{"compound": "ruthenium thermal ALD on the Ru(10-15) surface by alternating Ru(CHD)(CO)₃ and O₃ pulses", "system": "doses: 10 Pa for 2 s then 100 Pa for 10 s, with 5 s purges, chd: 1,3-cyclohexadiene", "method": "a mean-field microkinetic model on RPBE//rev-vdW-DF2 (worse than guessing on published processes)", "remark": "this model missed its lab check; every site acts as a step edge in the model; the precursor already loosens a ligand as it lands; the model has no sink for the precursor's carbon, so any that stays limits growth; saturation is unsure, as dense layers rebuild the surface; etching; that may be false, as this functional puts deposition too far uphill; the outcome rests on a by-product's vapour pressure, which is very unsure; etching may be this functional's error", "net Ru GPC at 400 °C [atoms/nm²]": -21000}